Computed values

Q: What does DFT (r2SCAN) give for Ni<sub>3</sub>Ag<sub>3</sub>Sn<sub>2</sub> (P4mm) (biaxially strained by -3.6% in the (001) plane, cell otherwise fixed) (remark: doubtful)?
A: The energy difference ΔE with respect to the unstrained lattice is 36.07 meV atom⁻¹.

Q: What does PET-OMAD-S (machine-learned potential) give for an isolated sheet of WReSeS<sub>3</sub> (uniaxial Δa/a<sub>0</sub> = -1%, with a the shortest lattice vector)?
A: The energy difference ΔE with respect to the unstrained lattice is 0.978 meV atom⁻¹ and the uniaxial membrane stress (negative in compression) is -1.054 N/m.

Q: What does Stillinger-Weber (force field) give for CdHgSSe (Ima2) (+3% isotropic strain within the (001) plane)?
A: The energy difference ΔE with respect to the unstrained lattice is 12.41 meV atom⁻¹ and the mean biaxial stress (tension positive) is 2.422 GPa.

Task: estimate the DFT (LDA) result for CsRbLa<sub>2</sub>O<sub>4</sub> (P-6m2) (uniaxially strained by -3% along [1-100]).
Answer: energy difference ΔE with respect to the unstrained lattice 7.281 meV atom⁻¹ and uniaxial stress σ (positive in tension) -3.917 GPa

Q: What does DFT-PBEsol give for CsScH2P2O8 (P21/c) (uniaxial strain ∥ [100]: +4.5%, transverse dimensions constant)?
A: The energy difference ΔE with respect to the unstrained lattice is 7.752 meV atom⁻¹ and the uniaxial stress σ (positive in tension) is 4.282 GPa.

Q: What does CHGNet 0.3.0 (machine-learned potential) give for cubic perovskite strontium ferrate(IV) (-1% isotropic strain within the (111) plane)?
A: The energy difference ΔE with respect to the unstrained lattice is 1.451 meV atom⁻¹ and the mean biaxial stress (tension positive) is -1.999 GPa.

Task: estimate the MACE-MPA-0 (machine-learned potential) result for TaNbMn<sub>2</sub>Ni<sub>4</sub> (P4/mmm) (uniaxially strained by +1% along [001]).
Answer: energy difference ΔE with respect to the unstrained lattice 0.671 meV atom⁻¹ and uniaxial stress σ (positive in tension) 1.654 GPa

Q: What does PET-MAD-S 1.6 (machine-learned potential) give for TiSi2-type titanium digermanide (uniaxially strained by +1.5% along [010])?
A: The energy difference ΔE with respect to the unstrained lattice is 1.824 meV atom⁻¹ and the uniaxial stress σ (positive in tension) is 2.372 GPa.

Task: estimate the r2SCAN+D3(BJ) result for C<sub>4</sub>H<sub>8</sub>N<sub>2</sub>O<sub>2</sub>Se (P-1) (+1% isotropic strain within the (010) plane).
Answer: energy difference ΔE with respect to the unstrained lattice 0.095 meV atom⁻¹ and mean biaxial stress (tension positive) 0.214 GPa

Q: What does CHGNet 0.3.0+D3(BJ) (machine-learned potential) give for MgMoN2 (P63/mmc) (-0.5% uniaxial strain along [11-20])?
A: The energy difference ΔE with respect to the unstrained lattice is 0.133 meV atom⁻¹ and the uniaxial stress σ (positive in tension) is -0.903 GPa.

Task: estimate the MACE-MPA-0+D3(BJ) (machine-learned potential) result for CaZnAsI (R-3m) (+3.6% [1-100]/[0001] shear strain).
Answer: energy difference ΔE with respect to the unstrained lattice 0.935 meV atom⁻¹ and tangential stress 0.229 GPa

Q: What does PET-MAD-S 1.6 (machine-learned potential) give for TaTiNb<sub>4</sub>Ge<sub>4</sub> (P4/m) (biaxially strained by +2.25% in the (110) plane, cell otherwise fixed)?
A: The energy difference ΔE with respect to the unstrained lattice is 17.75 meV atom⁻¹ and the mean biaxial stress (tension positive) is 7.325 GPa.

Q: What does PET-MAD-S 1.6 (machine-learned potential) give for CdHg<sub>3</sub>Mg<sub>4</sub>S<sub>2</sub>Se<sub>6</sub> (Cm) (uniaxially strained by +1% along [010])?
A: The energy difference ΔE with respect to the unstrained lattice is 0.375 meV atom⁻¹ and the uniaxial stress σ (positive in tension) is 0.445 GPa.

Q: What does SevenNet-0 (machine-learned potential) give for NbW<sub>2</sub>Mo<sub>8</sub> (C2/m) (-0.8% isotropic strain within the (010) plane)?
A: The energy difference ΔE with respect to the unstrained lattice is 1.389 meV atom⁻¹ and the mean biaxial stress (tension positive) is -1.722 GPa.

Q: What does DFT-PBEsol give for Lu<sub>3</sub>CuO<sub>6</sub> (P-1) (uniaxially strained by +3% along [010])?
A: The energy difference ΔE with respect to the unstrained lattice is 9.428 meV atom⁻¹ and the uniaxial stress σ (positive in tension) is 8.538 GPa.

Q: What does DFT-PBEsol give for CuNb<sub>13</sub>O<sub>33</sub> (C2/m) (+1.5% isotropic strain within the (100) plane)?
A: The energy difference ΔE with respect to the unstrained lattice is 5.464 meV atom⁻¹ and the mean biaxial stress (tension positive) is 4.090 GPa.

Task: estimate the PET-OMAD-S (machine-learned potential) result for WRu<sub>8</sub> (I4/mmm) (+1.5% [001]/[110] shear strain).
Answer: energy difference ΔE with respect to the unstrained lattice 2.072 meV atom⁻¹ and tangential stress 3.228 GPa

Q: What does DFT-PBEsol give for Ga<sub>4</sub>TiO<sub>8</sub> (C2/m) (+4.5% [001]/[010] shear strain)?
A: The energy difference ΔE with respect to the unstrained lattice is 5.538 meV atom⁻¹ and the tangential stress is 3.493 GPa.

Task: estimate the SevenNet-0 (machine-learned potential) result for brownmillerite Sr<sub>2</sub>In<sub>2</sub>O<sub>5</sub> (Ima2) (uniaxially strained by -1% along [010]).
Answer: energy difference ΔE with respect to the unstrained lattice 0.604 meV atom⁻¹ and uniaxial stress σ (positive in tension) -1.188 GPa

Task: estimate the PET-OMAD-S (machine-learned potential) result for β-ZrSi (Cmcm) (+2.25% uniaxial strain along [100], other dimensions held).
Answer: energy difference ΔE with respect to the unstrained lattice 5.348 meV atom⁻¹ and uniaxial stress σ (positive in tension) 4.379 GPa

Task: estimate the SevenNet-0 (machine-learned potential) result for Sr<sub>3</sub>Zn<sub>2</sub>Sn<sub>2</sub> (Immm) (-3% isotropic strain within the (001) plane).
Answer: energy difference ΔE with respect to the unstrained lattice 8.217 meV atom⁻¹ and mean biaxial stress (tension positive) -1.407 GPa

Task: estimate the DFT-PBEsol result for La3NbO7 (Cmcm) (+1.6% uniaxial strain along [010]).
Answer: energy difference ΔE with respect to the unstrained lattice 1.409 meV atom⁻¹ and uniaxial stress σ (positive in tension) 2.133 GPa

Task: estimate the vdW-DF-cx result for Tl<sub>2</sub>PdF<sub>3</sub>Br (Amm2) (+4.5% [001]/[100] shear strain).
Answer: energy difference ΔE with respect to the unstrained lattice 1.273 meV atom⁻¹ and tangential stress 0.422 GPa

Task: estimate the PET-OMAD-S (machine-learned potential) result for ordered Ge<sub>0.5</sub>Si<sub>0.5</sub>O<sub>2</sub> (I4<sub>1</sub>md) (+3% isotropic strain within the (001) plane).
Answer: energy difference ΔE with respect to the unstrained lattice 17.84 meV atom⁻¹ and mean biaxial stress (tension positive) 10.22 GPa